the RPA on a reaction (on r2SCAN's orbitals) gives Zn3Al2S6 (R3) a ΔE_RPA for loss of S(s) of 1.84 eV per S atom.
HSE06 fit to orders gives BaFe2O4 (Cmc21) (transition: Néel) a MFA antiferromagnetic ordering temperature T_N by total-energy mapping with the HSE06 hybrid functional of 1208 K, a Curie-Weiss temperature from HSE06 energy mapping of -1219 K, a magnon bandwidth from HSE06 energy mapping of 126 meV and a magnon velocity from HSE06 energy mapping of 35.1 km/s.
r²SCAN predicts that Co2Ge (P-3m1) has a ρ of 9.19 g/cm³, an energy of cohesion of 4.44 eV per atom and a N(E_F) of 0.601 per eV per atom. Experimentally, Co2Ge (hexagonal, P63/mmc) has a density of 8.91 g/cm³.
derived from DFT (r2SCAN) gives AgCdGaS3 (Cm) a r²SCAN bandgap before the G₀W₀ correction of 0.89 eV.